formula	symmetry	system	measured	functional	remark	result
YCu₄Zn₂(100) slab	I4/mmm	6.4 Å slab	-	vdW-DF-cx	-	mean density of states in a window of roughly ±0.2 eV centred on EF 0.426 states/eV per atom
MgRh₆Si₄	P6̄m2	neutral vacant silicon site (VSi) (9-fold site), 33-atom host supercell	-	DFT (r2SCAN)	-	average outward displacement of the defect's nearest neighbors -0.040 Å; maximum host-atom displacement 0.108 Å
HfTa₂Nb₃N₆	P6̄m2	neutral native nitrogen interstitial (Nᵢ), 48-atom host supercell	-	DFT (r2SCAN)	-	maximum host-atom displacement 0.656 Å
zinc-blende indium monophosphide	F4̄3m	molybdenum-on-indium substitution (MoIn), 1 of 16 replaced	-	hybrid DFT (HSE06)	doubtful: it includes the strain energy of another functional's geometry	substitution energy 2.26 eV
hexagonal tungsten silicide	-	arsenic-on-silicon substitution (AsSi), 1 of 18 replaced	WSi2 (hexagonal, P6222): band gap 0.4 eV (film, from temperature dependence of resistivity, resistivity versus temperature)	hybrid DFT (HSE06)	-	theoretical energy gap between occupied and unoccupied states 0.000 eV; theoretical widest DOS gap near the Fermi level EF 0.218 eV
Zr₃InC	C2/m	neutral vacant zirconium site (VZr) (15-fold site), 30-atom host supercell, chemical potentials taken from the elemental phases	-	DFT (r2SCAN)	-	defect formation energy 4.52 eV
PtNiF2	R-3m	-	-	optB86b-vdW	doubtful: it includes the strain energy of another functional's geometry	E_f -0.83 eV per atom
Cs₂PSe₅	P1̄	tellurium-on-phosphorus substitution (TeP), 1 of 4 replaced	-	DFT-PBEsol	-	theoretical widest DOS gap near the Fermi level EF 0.817 eV; theoretical energy gap between occupied and unoccupied states 0.062 eV
Ca₂In₂Bi₃(001) slab	C2/m	10.5 Å slab	-	DFT (r2SCAN)	-	mean density of states in a window of roughly ±0.2 eV centred on EF 0.388 states/eV per atom
TaNbP₂	Pc	oxygen-on-phosphorus substitution (OP) (next to 1 Nb and 5 Ta), 1 of 16 replaced	-	DFT (r2SCAN)	-	substitution energy -0.11 eV
Ca₄MgCo₃S₈	Fmm2	-	-	DFT-PBEsol	-	theoretical Eg 0.00 eV
In₆Ga₂Bi(010) slab	C2/m	4.7 Å slab	-	DFT-PBEsol	-	work function φ 3.90 eV